Within DFT (PBEsol), NaMgZn$_{3}$P$_{3}$ (R3m) is found to have an average volume per atom of 18.9 Å³ per atom.
Within DFT (r2SCAN), Sc$_{4}$Se$_{4}$S (P$\bar{1}$) is found to have a ρ of 4.50 g cm⁻³, a decomposition energy (negative if stable) of 4 meV/atom, a cohesion energy of 5.24 eV per atom and a DOS at E$_{F}$ of 0.40 per eV per atom.
Within r²SCAN+rVV10, V$_{2}$O$_{5}$ (C2) is found to have a magnetic moment per atom of 0.00 μB per atom.
YCuOS (P4/nmm) was studied in r²SCAN+rVV10, where its average volume per atom equals 14.9 Å³ per atom.
Within DFT (r2SCAN), KAlSi (P4/nmm) is found to have a calculated electronic band gap of 0.00 eV.
Within DFT (r2SCAN), B2 LuHg is found to have an electrical resistivity at 300 K of 20.2 micro-ohm cm.
Within r²SCAN+rVV10, S$_{2}$O$_{5}$ (P$\bar{1}$) is found to have a formation enthalpy of -1.07 eV per atom.
Within r²SCAN, for the best-conducting or the mean polarisation, KBi (Imma) is found to have an interband onset energy (interband ε₂ = 1, best-conducting or average polarisation) of 0.35 eV.